Computed values

Calculations on rhombohedral ordered Ba0.5Ca0.5TiO3 (R3) with HSE06 yield a calculated direct gap Eg^dir of 4.22 eV.